When LuSb15Br48 (Cm) is calculated with HSE06+D3, the cell volume per atom is 31.4 Å³/atom. We ran DFT-r2SCAN on Sr4LaO(BO3)3 (Cm) and found that its cell volume per atom is 14.6 Å³/atom. We ran DFT-r2SCAN on Sr12CaAu7 (R-3) and found that its cell volume per atom is 40.2 Å³/atom. When Cu2HgSnTe2Se2 (C2) is calculated with r²SCAN+rVV10, the cell volume per atom is 26.9 Å³/atom.